{"formula": "Na₂InGaH₄", "sg": "#38", "xc": "PET-OMAD-S+D3(BJ) (machine-learned potential)", "Voigt–Reuss–Hill shear modulus [GPa]": 11.45, "Hill Young's modulus E_H [GPa]": 29.23, "ν_H": 0.277, "longitudinal wave velocity of the polycrystalline aggregate [km s⁻¹]": 3.364, "shear sound speed (polycrystalline) [km s⁻¹]": 1.869, "elastic Debye temperature θ_D [K]": 252.1}
{"formula": "SrAuSi", "sg": "#187", "xc": "PET-OMat-S (machine-learned potential)", "Voigt–Reuss–Hill shear modulus [GPa]": 26.56, "Hill Young's modulus E_H [GPa]": 69.05, "elastic constant C11 [GPa]": 121.4, "elastic constant C12 [GPa]": 58.51, "elastic constant C13 [GPa]": 38.57, "elastic constant C33 [GPa]": 56.19}